When Ti5Rh4Zn in P4/mmm is calculated with DFT-r2SCAN, the states at the Fermi level is 1.07 per eV per atom.